First-principles data

tetragonal Na2MoWIn4F12 [I4/mmm] / GGA-PBEsol (remark: doubtful) / heat of formation: -1.93 eV atom⁻¹
rhombohedral HgSiO3 [R-3c] / TM / heat of formation: -1.64 eV atom⁻¹
Zn2PAt [I-42d] / GGA-PBEsol / heat of formation: -0.32 eV atom⁻¹
Ta2W3Si10 [C2/m] / GGA-PBEsol / heat of formation: -0.47 eV atom⁻¹
AuCu3-type YbSn3 / r²SCAN / heat of formation: -0.45 eV atom⁻¹ [measured: formation enthalpy = -45.86 kcal/mol (AuCu3 type, 298 K, DTA)]
hexagonal ordered Hf0.5Zr0.5N [P-6m2] / GGA-PBEsol / heat of formation: -1.93 eV atom⁻¹
monoclinic In5GaP6 [C2] / SevenNet-0 (machine-learned potential) / heat of formation: -0.24 eV atom⁻¹
calcium carbonate-IIIb / HSE06 (remark: doubtful: it includes the strain energy of another functional's geometry) / heat of formation: -2.35 eV atom⁻¹ [measured: CaCO3 (trigonal, R-3c): formation enthalpy = -1207 kJ/mol]
rhombohedral zinc metastannate [R32] / SevenNet-l3i5 (machine-learned potential) / heat of formation: -1.50 eV atom⁻¹
monoclinic Na2GeS3 [P21/c] / PBEsol+D3(BJ) (remark: doubtful: it includes the strain energy of another functional's geometry) / heat of formation: -0.93 eV atom⁻¹
monoclinic Pb3MgZnSn3S8 [Cm] / LDA (remark: doubtful: it includes the strain energy of another functional's geometry) / heat of formation: -0.78 eV atom⁻¹
monoclinic Al2InGaTe2Se2 [Pm] / r2SCAN+D4 (remark: doubtful: it includes the strain energy of another functional's geometry) / heat of formation: -0.56 eV atom⁻¹